Calculated properties

Ba2SrAl2As4 [#12], (010) face, film thickness 4.2 Å by r2SCAN → surface energy 0.52 J/m2
Ti2ZrMoC4 [#160], (11-20) face, film thickness 6.2 Å by r2SCAN+D3(BJ) → surface energy 3.57 J/m2
Tl2CO3 [#12], (001) face, film thickness 19.2 Å by SevenNet-l3i5 (machine-learned potential) → surface energy 0.08 J/m2
TaFePt2 [#139], (100) face, film thickness 5.7 Å by MACE-MPA-0 (machine-learned potential) → surface energy 2.34 J/m2
LaNbO4 [#36], (010) face, film thickness 14.6 Å by r2SCAN+D3(BJ) → surface energy 0.94 J/m2
Mn2AuN [#166], (11-20) face, film thickness 4.3 Å by r2SCAN (remark: doubtful: it includes the strain energy of another functional's geometry) → surface energy 1.55 J/m2
Rb2Na3Br5 [#12], (010) face, film thickness 6.7 Å by r2SCAN → surface energy 0.27 J/m2
Pt4Ni5 [#12], (110) face, film thickness 13.3 Å by PBEsol → surface energy 2.58 J/m2
Zr4InC2S [#187], (11-20) face, film thickness 6.7 Å by HSE06 (remark: doubtful: it includes the strain energy of another functional's geometry) → surface energy 2.24 J/m2
SrGeN2 [#14], (001) face, film thickness 5.2 Å by SCAN+rVV10 (remark: doubtful: it includes the strain energy of another functional's geometry) → surface energy 1.39 J/m2
LaAuGe [#187], (11-20) face, film thickness 11.0 Å by N12 (remark: doubtful: it includes the strain energy of another functional's geometry) → surface energy 1.06 J/m2
Sc2Zn2Sn [#127], (100) face, film thickness 13.6 Å by r2SCAN → surface energy 1.30 J/m2
MgCdZn3Te5 [#44], (100) face, film thickness 8.8 Å by MS2 (remark: doubtful: it includes the strain energy of another functional's geometry) → surface energy 0.31 J/m2
La5As4S [I4/mmm], (110) surface, 6.1 Å film by r2SCAN → surface energy 0.65 J/m2
Li2InSbSe4 [I-4m2], (100) surface, 13.9 Å film by PBEsol → surface energy 0.27 J/m2
AlB2-type HfB2 [P6/mmm], (10-11) surface, 14.9 Å film by HSE03 (remark: doubtful: it includes the strain energy of another functional's geometry) → surface energy 3.14 J/m2
CsKPdH4 [I-4m2], (100) surface, 15.2 Å film by r2SCAN → surface energy 0.15 J/m2
BaPd2Al5 [#71], (100) face, film thickness 10.4 Å by HSE06 (remark: doubtful: it includes the strain energy of another functional's geometry) → surface energy 1.17 J/m2
FeIr2Pt [#119], (100) face, film thickness 7.6 Å by HSE06 (remark: doubtful: it includes the strain energy of another functional's geometry) → surface energy 2.63 J/m2
AgCu4Al3 [P3m1], (11-20) surface, 6.8 Å film by BEEF-vdW (remark: doubtful: it includes the strain energy of another functional's geometry) → surface energy 1.08 J/m2
Hf2Nb3TiC6 [C2/m], (100) surface, 4.8 Å film by BEEF-vdW (remark: doubtful: it includes the strain energy of another functional's geometry) → surface energy 3.53 J/m2
Zr3Fe2Cu [#123], (110) face, film thickness 6.6 Å by EAM (force field) → surface energy 2.25 J/m2
Ba3MgAg2 [#123], (110) face, film thickness 8.6 Å by r2SCAN → surface energy 0.44 J/m2
SrNiF6 [#166], (11-20) face, film thickness 10.7 Å by r2SCAN-L (remark: doubtful: it includes the strain energy of another functional's geometry) → surface energy 0.28 J/m2